Task: estimate the DFT-r2SCAN result for the (103) surface of PrMo2Si2C (P4/mmm).
Answer: work function 3.49 eV

Task: estimate the r²SCAN with the coupling to phonons result for TiTa3 (C2/m).
Answer: Sommerfeld coefficient γ in r2SCAN 25.41 mJ/(mol K²)

Q: What does DFT-r2SCAN give for the (110) surface of Co2LiSi (Fm-3m) (NSP calculation)?
A: The work function is 3.87 eV.

Q: What does DFT-r2SCAN give for A-type scandium oxide?
A: The magnetic moment is 0.00 μB per atom.

Task: estimate the DFT-r2SCAN result for BaW6Br3Cl11 (P31c).
Answer: volume 29.5 Å³ per atom

Q: What does DFT-r2SCAN give for LiHo2O3 (Immm)?
A: The volume is 11.5 Å³ per atom.

Task: estimate the r²SCAN+U result for Ni4Na3K3O8 (P1).
Answer: shear modulus 23 GPa and Young's modulus 58 GPa

In the lab, InSe (phase not stated) shows a band gap of 1.3 eV (298 K, direct, bulk).
Task: estimate the HSE06+D3 result for indium monoselenide (P-6m2).
Answer: calculated band gap 1.61 eV

Task: estimate the r²SCAN with the gap of HSE06, with independent particles result for barium tetraborate (P21212).
Answer: highest principal long-wave refractive index 1.75 and energy of the single oscillator that stands for its dispersion 15.2 eV

Task: estimate the DFT-r2SCAN result for SnAl2Ga3La3O14 (P321).
Answer: lattice thermal conductivity in its best direction at 300 K by the Boltzmann equation in r2SCAN 1.79 W/(m K)

Task: estimate the r²SCAN+rVV10 result for CdBa3Te5 (P63/m).
Answer: calculated Kane energy of the transition across the least direct gap 0.23 eV

Task: estimate the DFT-r2SCAN result for TaTiO4 (P2/c) (remark: the magnetic order is undecided).
Answer: magnetic moment 0.17 μB per atom

Q: What does r²SCAN+U give for Cr3Nd2O12 (C2/c)?
A: The volume is 13.7 Å³ per atom.

Q: What does DFT-r2SCAN give for Gd2W3O12 (Ia-3d) (remark: without LO-TO splitting)?
A: The highest zone-center phonon is 992 cm⁻¹.

Task: estimate the r²SCAN+rVV10 result for GaCu5Te4 (I-42m).
Answer: calculated band gap 0.00 eV

Q: What does r²SCAN+rVV10 give for Cu4Mg4LiGe4 (P-43m)?
A: The shear modulus is 44 GPa and the Young's modulus is 113 GPa.

Q: What does TASK give for CaSiTeO6 (P6322)?
A: The calculated excess of the least direct gap over the band gap in TASK is 0.30 eV.

Task: estimate the r²SCAN+rVV10 result for Au2Ta (Cmcm).
Answer: shear modulus 72 GPa and Young's modulus 195 GPa

Q: What does DFT-r2SCAN give for the (101) surface of Sn5MgY2CaSr3O18 (P21/m)?
A: The surface energy is 1.26 J/m².

Q: What does r²SCAN+rVV10 give for AuCu2AgDy4Sr4Te6Se6 (Pm)?
A: The energy above competing phases is 10 meV/atom.

Q: What does AMSET without the carriers' screening of phonons (r²SCAN's bands fitted to HSE06's, with spin-orbit coupling) give for ordered CdSb0.75As0.25 (P21) (temperature: 600, bands: hse06, carriers: holes, doping: 19)?
A: The Seebeck coefficient with 10¹⁹ holes per cm³ at 600 K by AMSET is 269 μV/K, the peak power factor with holes at 600 K by AMSET is 20.8 μW/(cm K²), the peak power factor with holes at 600 K by AMSET along the best axis is 29.0 μW/(cm K²), the ratio of the best axis's peak power factor with holes at 600 K by AMSET to the worst axis's at that doping is 1.9 and the peak figure of merit with holes at 600 K for an assumed lattice is 0.66.

Q: What does revTPSS give for Sc6Se3S4 (R3)?
A: The density is 4.11 g/cm³ and the states at Fermi level is 0.41 per eV per atom.

Q: What does DFT-r2SCAN give for ZnPr2Sb4 (P-4m2)?
A: The width of the hyperbolic range of photon energy is 0.55 eV, the chroma C* is 1, the lightness L* is 73, the redness a* is 1, the yellowness b* is 0.0 and the least plasma energy over polarisations is 1.67 eV.

Q: What does DFT-r2SCAN give for Fe8Co4Te3Se9 (Pm)?
A: The magnetic moment is 0.00 μB per atom.